{"compound": "oxygen vacancy near the a-SiO2/a-InGaZnO4 interface", "system": "4-coordinated site (all Zn) in amorphous InGaZnO4, 4.3 Å away from interface 2", "method": "HISS", "remark": "one site in one model; one charge is only metastable; the glass itself may hold the carrier; a nearby site is lower; a lower state of another sort isn't counted; not converged with the cell's size; a lower structure may be missing; the same calculation in HSE06 missed its lab check", "defect level (+2/+1) above EV of a-InGaZnO4 [eV]": 3.70}